Computed values

Within r2SCAN, trigonal WAl$_{5}$O$_{9}$ in P$\bar{3}$, no. 147 is found to have a mass density of 5.77 g cm⁻³, an energy above the lowest-energy combination of other phases of 61 meV/atom and an atomisation energy per atom of 6.45 eV/atom. Within r2SCAN+rVV10, I4/mmm TaNi$_{2}$(001) grown on F$\bar{4}$3m BAs(100) is found to have a shortest nearest-neighbour distance across the interface of 1.99 Å. P6$_{3}$/mmc C(0001) grown on I4/mmm SnF$_{4}$(001) was studied in r2SCAN+rVV10 (remark: this method failed a lab check: work of separation), where its interfacial work of separation equals 0.296 J m⁻². Within r2SCAN+rVV10, Pm-3n Nb3Pt(100) on R-3c InF3(10-14) is found to have a shortest nearest-neighbour distance across the interface of 2.08 Å and an interface dipole Δ of -2.33 eV.